First-principles data

Crystal, Space group, System, Theory, Result
NaCSO3Cl3·H2O, #14, -, r2SCAN+rVV10, electric field gradient Vzz at Na -0.98 ×10²¹ V/m²; EFG asymmetry parameter η at the Na site 0.84; magnitude of CQ(Na) 2.47 MHz; highest Na NQR frequency 1.37 MHz; electric field gradient Vzz at C -2.44 ×10²¹ V/m²; EFG asymmetry parameter η at the C site 0.11
Ca2TaPt4Ga3, #115, -, r2SCAN meta-GGA, interband part of Im ε(ω) at a photon energy of 0.5 eV 56; interband part of Im ε(ω) at a photon energy of 0.75 eV 48; interband part of Im ε(ω) at a photon energy of 1 eV 36; interband part of Im ε(ω) at a photon energy of 1.25 eV 22; interband part of Im ε(ω) at a photon energy of 1.5 eV 25; interband part of Im ε(ω) at a photon energy of 2 eV 24
Ti2PdCu, I4/mmm, -, r2SCAN meta-GGA, interband part of Im ε(ω) at a photon energy of 0.5 eV 78; interband part of Im ε(ω) at a photon energy of 0.75 eV 41; interband part of Im ε(ω) at a photon energy of 1 eV 31; interband part of Im ε(ω) at a photon energy of 1.25 eV 25; interband part of Im ε(ω) at a photon energy of 1.5 eV 19; interband part of Im ε(ω) at a photon energy of 2 eV 13
La2PdPt4Sn3, #115, Mössbauer hyperfine parameters of 119Sn, r2SCAN meta-GGA, average isomer shift relative to CaSnO3 or SnO2 1.60 mm/s
C12H26N2O10, #2, -, r2SCAN+rVV10, calculated band gap Eg 5.1 eV
RbLiNpBr5, #15, -, r2SCAN+U, normalized first moment of the occupied Br 4p projected density of states about the VBM -2.31 eV
Au4InBiSb2, I4/mmm, -, r2SCAN meta-GGA, interband part of Im ε(ω) at a photon energy of 3 eV 6.1; interband part of Im ε(ω) at a photon energy of 5 eV 3.1
LiNpCl6, #148, -, r2SCAN+rVV10, volume magnetization μ0M 0.12 T
Rb2CeU3O12, R-3m, -, r2SCAN + SOC, energy separation of the spin-split valence bands 0.00 meV; valence-band spin-splitting constant 0.00 eV Å; spin-orbit-induced spin splitting in the conduction band 0.00 meV; linear spin-splitting coefficient of the conduction band 0.00 eV Å
RbCuCrF6, #5, -, r2SCAN+U, convex hull distance ΔE_hull 15 meV/atom; density ρ 3.88 g/cm3
HgCd2AuO4, #12, -, HSE06 hybrid DFT, max. abs. magnetic moment per O atom (within atomic spheres) 0.29 Bohr magnetons; max. abs. magnetic moment per Au atom (within atomic spheres) 0.24 Bohr magnetons
Zn4As2Se, #63, -, r2SCAN meta-GGA, mean atomic volume 21 A^3/atom
HfPd6Ag, #123, -, r2SCAN meta-GGA, N(EF) including spin-orbit coupling 0.78 per eV per atom
Hf2Pt2GaBi, #122, -, r2SCAN meta-GGA, electron effective mass m* 0.75 mₑ
Ag2VO3F, #14, -, r2SCAN meta-GGA, m*_DOS (electrons) 9.8 mₑ; effective density of states in the conduction band at 300 K 7.8e+20 per cm³; gap to the next-higher conduction band 0.00 eV; effective mass of holes 3.5 mₑ; hole density-of-states effective mass 3.5 mₑ; 300 K effective density of valence-band states NV 1.6e+20 per cm³
(NH4)2B12H12, Fm-3, -, r2SCAN+rVV10, calculated Eg^dir 6.29 eV